Simulation summary

DFT-PBEsol predicts that niobium on the scandium site in ScNi2P2 (scandium nickel phosphide) (P-3m1) (sublattice concentration 1/6) has a density of states within about 0.4 eV of the Fermi energy of 0.673 states/eV per atom.
r²SCAN+SOC gives intermetallic Ca2TiIr3 (P6_3/mmc) a density of states within about 0.4 eV of the Fermi energy of 0.693 states/eV per atom.
DFT-HSE06 gives carbon on the hydrogen site (9-fold site) in plutonium(III) hydride (P6_3/mmc) (16.7% C doping) (remark: not the ground state) a density of states within about 0.4 eV of the Fermi energy of 0.149 states/eV per atom, a spin polarisation near the Fermi level of 71.20 %, a total magnetization of the cell of 9.032 Bohr magnetons and a highest spin moment of any atom of 3.948 Bohr magnetons.
DFT-PBEsol gives intermetallic PtPd4Cu4 (I4/mmm) a density of states within about 0.4 eV of the Fermi energy of 0.978 states/eV per atom.
SOGGA gives intermetallic La3YGa4 (P4/mmm) a density of states within about 0.4 eV of the Fermi energy of 0.648 states/eV per atom.
rVV10 predicts that W2VSnS8 (Cm) has a density of states within about 0.4 eV of the Fermi energy of 0.470 states/eV per atom.
DFT-PBEsol gives AgRhF5 (silver rhodium fluoride) (C2/c) a density of states within about 0.4 eV of the Fermi energy of 0.693 states/eV per atom, a spin polarisation near the Fermi level of -33.78 % and a highest spin moment of any atom of 0.400 Bohr magnetons.
DFT-PBEsol predicts that titanium on the scandium site (site 2 of 2) in Sc6AsS5 (C2/m) (4.17% Ti doping) has a density of states within about 0.4 eV of the Fermi energy of 0.488 states/eV per atom.